Calculated properties

When CaCu4In (F-43m, cubic) (+1.5% uniaxial strain along [001], other dimensions held) is calculated with DFT (r2SCAN) (remark: without LO-TO splitting), the highest-frequency Γ mode without LO–TO splitting is 240 1/cm. We ran DFT-PBEsol on IrZn3 (I4/mmm, tetragonal) (on the lattice of Zn3Al) (remark: without LO-TO splitting) and found that its highest-frequency Γ mode without LO–TO splitting is 173 1/cm. When InLa7 (Fm-3m, cubic) is calculated with hybrid DFT (HSE06) (remark: without LO-TO splitting), the highest-frequency Γ mode without LO–TO splitting is 91 1/cm. When AgCu2Ir (P4/mmm, tetragonal) is calculated with HISS (remark: without LO-TO splitting), the highest-frequency Γ mode without LO–TO splitting is 218 1/cm. We ran MACE-MPA-0 (machine-learned potential) on AuBO2 (Cc, monoclinic) (remark: without LO-TO splitting) and found that its highest-frequency Γ mode without LO–TO splitting is 1269 1/cm. We ran DFT (r2SCAN) on Cl3Sc (Pm-3m, cubic) (remark: without LO-TO splitting) and found that its highest-frequency Γ mode without LO–TO splitting is 255 1/cm. When Ag2HgS2Se2Sn (Fmm2, orthorhombic) is calculated with PET-OMat-S (machine-learned potential) (remark: without LO-TO splitting), the highest-frequency Γ mode without LO–TO splitting is 288 1/cm. When ZnAl2Te4 (P-42m) is calculated with DFT (r2SCAN) (remark: without LO-TO splitting), the highest-frequency Γ mode without LO–TO splitting is 354 1/cm.